First-principles data

hexagonal vanadium aluminum carbide (V2AlC) (space group P63/mmc, no. 194), diffusion of interstitial Ga by DFT (r2SCAN) -> m_Ga, lowest-energy state 0 μ_B, ΔV_rel (ground state) 14.9 Å3, shortest Ga-Al distance in the lowest-energy state 2.23 angstrom, shortest Ga-V distance in the lowest-energy state 2.68 angstrom